Calculated properties

compound & space group & system & method & remark & result \\
\hline
BaAgF6 & C2/m & - & GGA-PBEsol & doubtful & a 6.580 Å \\
rhombohedral PbVF6 & R-3m & - & LDA & doubtful: it includes the strain energy of another functional's geometry & heat of formation -2.86 eV per atom \\
triclinic C4H6Cl10Si4 & P-1 & at 8 GPa & LDA & - & direction-averaged hole mass m_h (harmonic mean) 1.557 m_e \\
orthorhombic SrCaZnS3 & Cmcm & on the lattice of BaCaZnS3 & LDA & - & theoretical band-gap energy 2.06 eV \\
triclinic BaNa2SiS3Se & P1 & - & MACE-MPA-0 (machine-learned potential) & - & frequency of the lowest Γ-point optical mode (negative values denote imaginary frequencies) 72.86 cm^-1 \\
Ta2Cr3C2N3 & P3m1 & -2.25% biaxial strain in the (0001) plane & WC & - & density of electronic states g(E) within roughly 0.2 eV on either side of the Fermi level 0.242 states/eV per atom \\
tetragonal CaAuHg3 & I4mm & - & HSE06 & - & density of electronic states g(E) within roughly 0.2 eV on either side of the Fermi level 0.387 states/eV per atom; elastic stiffness c11 34.08 GPa; elastic stiffness c12 51.40 GPa; elastic stiffness c13 39.87 GPa; elastic stiffness c33 75.62 GPa; elastic stiffness c44 12.32 GPa \\
WC-type molybdenum monophosphide & - & -1% biaxial strain in the (11-20) plane & r²SCAN+D3(BJ) & - & density of electronic states g(E) within roughly 0.2 eV on either side of the Fermi level 0.366 states/eV per atom; average v_F 6.486 10⁵ m/s; strain-induced change in total energy 4.530 meV/atom; average of the two in-plane principal stresses (tension taken as positive) -5.106 GPa \\
tetragonal ordered CdSe0.5Te0.5 & P4/nmm & +1.5% uniaxial strain along [100] & r²SCAN & - & theoretical band-gap energy 0.00 eV \\
tetragonal Ag7Cu & P4/mmm & +1% biaxial strain in the (110) plane & EAM (force field) & - & mean atomic volume 16.5 Å3/atom \\
monoclinic BaAg2TiSSe3 & Cm & - & HSE06 & - & strong optical absorption onset E_onset at 10 μm⁻¹ 2.066 eV; power reflection coefficient at 589 nm 27.77 %; 589 nm refractive index 3.132; k (589 nm) 0.520; 193 nm refractive index 1.987; k (193 nm) 1.312 \\
tetragonal CoPd4Al5 & P4/mmm & - & WC & - & net magnetization 0.06 μB per atom \\